Au (Fm3̄m, No. 225), Va_{Au}–Bᵢ complex; PBEsol + defect scattering theory (remark: another form has nearly the same energy); dilute-limit defect resistivity per at.%: 5.66 μΩ cm per at.%
HfSi2 (Cmcm), Cl on Si's site near Si on Hf's site; PBEsol + defect scattering theory (remark: not checked against measurements); average residual resistivity per at.% over crystal directions, dilute limit: 42.3 μΩ cm per at.%
ScAl₃ (Pm3̄m, No. 221), added Sc atom, in an Al site, the original Al pushed off it; PBEsol + defect scattering theory (remark: not checked against measurements; less reliable, as a host atom has left its site); dilute-limit defect resistivity per at.%: 26.9 μΩ cm per at.%
AlAu (P2₁/m, No. 11), Va_{Al}–Cᵢ complex, aluminum vacancy on the 2e site, nearest neighbour Au at 2.59 Å, β = 92°; RPBE + defect scattering theory (remark: not checked against measurements; may depend on the cell's size; only metastable, as the same atoms are lower as a pair); average residual resistivity per at.% over crystal directions, dilute limit: 38.6 μΩ cm per at.%
Ru₂Si (Pnma, No. 62), Va_{Ru}–Nᵢ complex, vacancy on the 4c Ru site whose nearest neighbor is Si at 2.44 Å, in a hole beside the vacant site; LAK + defect scattering theory (remark: not checked against measurements); average residual resistivity per at.% over crystal directions, dilute limit: 69.1 μΩ cm per at.%
CoSi₂ (Fm3̄m, No. 225), Zr on Si's site near Si on Co's site; RPBE + defect scattering theory (remark: not checked against measurements); dilute-limit defect resistivity per at.%: 18.5 μΩ cm per at.%
NiAl₃ (Pnma, No. 62), rearranged defect that replaces one Al with O; LAK + defect scattering theory (remark: not checked against measurements); average residual resistivity per at.% over crystal directions, dilute limit: 51.5 μΩ cm per at.%
AlNb₃ (Pm3̄n, No. 223), rearranged defect that began as C on Al's site; r²SCAN + defect scattering theory (remark: not checked against measurements; the lattice has imaginary phonons in one or more functionals; may not be converged with the cell's size; a host atom left its site as it relaxed; probably only metastable against splitting into two defects); dilute-limit defect resistivity per at.%: 54.7 μΩ cm per at.%
Ag (Fm3̄m, No. 225), Va_{Ag}–Nᵢ complex; r²SCAN + defect scattering theory; dilute-limit defect resistivity per at.%: 10.2 μΩ cm per at.%
Al₃Os₂ (I4/mmm, No. 139), O at a vacancy of Os near Os on Al's site, replacing one 2a Al atom; r²SCAN + defect scattering theory (remark: not checked against measurements; spin-orbit coupling would change it; it's magnetic in only some functionals); average residual resistivity per at.% over crystal directions, dilute limit: 99.4 μΩ cm per at.%; dilute-limit defect resistivity per at.% for current along a: 54.8 μΩ cm per at.%; dilute-limit defect resistivity per at.% for current along c: 188 μΩ cm per at.%
Al6Re (Cmcm), interstitial O next to a vacancy of Al, vacancy on the 8e Al site; LAK + defect scattering theory (remark: not checked against measurements; only the initial slope, as a whole at.% may add far less; probably only metastable against splitting into two defects); average residual resistivity per at.% over crystal directions, dilute limit: 62.7 μΩ cm per at.%
HfAl₃ (I4/mmm, No. 139), Va_{Hf}–Oᵢ complex, Al3Ti-type structure; r²SCAN + defect scattering theory (remark: not checked against measurements); average residual resistivity per at.% over crystal directions, dilute limit: 36.2 μΩ cm per at.%; dilute-limit defect resistivity per at.% for current along a: 32.6 μΩ cm per at.%; dilute-limit defect resistivity per at.% for current along c: 43.5 μΩ cm per at.%